Calculated properties

| Compound | Symmetry | Functional | Calculated minimum vertical gap of the isolated monolayer minus its band gap [eV] | Ionisation energy of a free-standing layer [eV] | Vacuum level offset ΔE_vac between the two sides of an isolated layer [eV] | Calculated band gap increase from bulk to freestanding monolayer [eV] | net magnetic moment per unit area of a freestanding monolayer [μB per nm²] |
|---|---|---|---|---|---|---|---|
| BaSnF4 (barium tetrafluorostannate) | P4/nmm, #129 | r2SCAN+rVV10 | 0.43 | 5.95 | 0.00 | 0.73 | 0 |
| RbNaO | R-3m, #166 | vdW-DF3-opt2 | 0.07 | 2.03 | 0.00 | -0.58 | 0 |
| P2Te3 | Cm, #8 | r2SCAN+rVV10 | 0.16 | 5.48 | 0.09 | 1.77 | 0 |
| SrSnI4 | C2/m, #12 | r2SCAN+rVV10 | 0.19 | 6.25 | 0.00 | 0.31 | 0 |
| PbBiSe2I | R3m, #160 | rev-vdW-DF2 | 0.18 | 6.22 | 0.06 | 0.31 | 0 |
| AcCl2F | P63/mmc | rev-vdW-DF2 | 0.11 | 8.32 | 0.00 | 0.54 | 0 |
| LaMgSnBr | P-3m1 | r2SCAN+rVV10 | 0.37 | 4.31 | 0.00 | 0.14 | 0 |
| Mg(BH4)2 (magnesium borohydride) | P-3m1, #164 | vdW-DF-cx | 0.07 | 8.62 | 0.00 | 0.76 | 0 |
| orthorhombic GeS | Pnma | rev-vdW-DF2 | 0.27 | 5.44 | 0.00 | 1.67 | 0 |
| Pb2TeBr2 | R-3m, #166 | vdW-DF-cx | 0.00 | 6.40 | 0.00 | 0.19 | 0 |
| GaOBr (gallium oxybromide) | Pca2_1, #29 | r2SCAN+D4 | 0.02 | 7.24 | 0.00 | 0.29 | 0 |
| RbKO | R-3m, #166 | r2SCAN+rVV10 | 0.29 | 1.55 | 0.00 | -0.87 | 0 |
| CsNaO | R-3m, #166 | rev-vdW-DF2 | 0.14 | 2.31 | 0.00 | -0.62 | 0 |
| BePO3F | P2_1, #4 | r2SCAN+rVV10 | 0.20 | 8.90 | 0.00 | 0.22 | 0 |
| ZrNBr | R-3m | r2SCAN+D3 | 0.41 | 6.58 | 0.00 | 0.21 | 0 |
| rhombohedral yttrium oxychloride | - | r2SCAN+D4 | 0.34 | 8.32 | 0.00 | 0.09 | 0 |